Simulation summary

- tetragonal Ba2Ag4InSn3 (P-4m2, no. 115), neutral In on the Ba site, 30-atom cell: BEEF-vdW density of states within about 0.4 eV of the Fermi energy 0.511 states/eV per atom
- orthorhombic Zr2Co2Ni (Immm, no. 71): DFT (LDA) density of states within about 0.4 eV of the Fermi energy 1.168 states/eV per atom
- trigonal Ti3Al3Si2C4 (P-3m1, no. 164): DFT-r2SCAN density of states within about 0.4 eV of the Fermi energy 0.242 states/eV per atom
- A15 Mo3Ge (Pm-3n, no. 223), Sn-for-Mo substitution, 1 in 24: DFT (LDA) density of states within about 0.4 eV of the Fermi energy 0.554 states/eV per atom
- 1T-NbS2: GFN1-xTB (tight binding) (remark: doubtful: it relaxed to a cell whose proportions differ from the given one's by over 8%) density of states within about 0.4 eV of the Fermi energy 0.934 states/eV per atom
- monoclinic BaAg3Sb2 (C2/m, no. 12): mBEEF density of states within about 0.4 eV of the Fermi energy 0.234 states/eV per atom
- tetragonal YPd7Si2 (I4/mmm, no. 139), neutral missing Si atom, 30-atom cell: DFT-r2SCAN density of states within about 0.4 eV of the Fermi energy 0.276 states/eV per atom
- monoclinic WOBr2I2 (C2/m, no. 12), S-for-Br substitution, 1 in 10: N12 density of states within about 0.4 eV of the Fermi energy 0.331 states/eV per atom
- triclinic Hf5ZrTi2N4 (P1, no. 1): vdW-DF3-opt1 density of states within about 0.4 eV of the Fermi energy 0.481 states/eV per atom
- LaZn3Ge (Fmm2): PBEsol+D3(BJ) density of states within about 0.4 eV of the Fermi energy 0.289 states/eV per atom
- orthorhombic MoRu5 (Amm2, no. 38), Nb-for-Mo substitution, 1 in 6: DFT-HSE06 density of states within about 0.4 eV of the Fermi energy 0.668 states/eV per atom
- orthorhombic HfTi2AlN (Cmcm, no. 63), neutral missing Ti atom, 30-atom cell: DFT-HSE06 density of states within about 0.4 eV of the Fermi energy 0.418 states/eV per atom
- tetragonal CaZn2Si2 (I4/mmm, no. 139), As-for-Si substitution, 1 in 10: BEEF-vdW density of states within about 0.4 eV of the Fermi energy 0.277 states/eV per atom
- hexagonal ScURe4 (P63mc, no. 186): PBEsol+SOC (remark: doubtful) density of states within about 0.4 eV of the Fermi energy 1.491 states/eV per atom, highest spin magnetic moment among all atomic sites 0.388 Bohr magnetons, largest single-atom μ_orb (magnitude) 0.583 Bohr magnetons
- rhombohedral Ge3Te4 (R-3m, no. 166), Pb-for-Ge substitution (site 1 of 2), 1 in 12: DFT-HSE06 density of states within about 0.4 eV of the Fermi energy 0.458 states/eV per atom
- monoclinic Zr5AlSn2 (C2/c, no. 15), neutral missing Al atom, 32-atom cell: DFT-HSE06 density of states within about 0.4 eV of the Fermi energy 0.782 states/eV per atom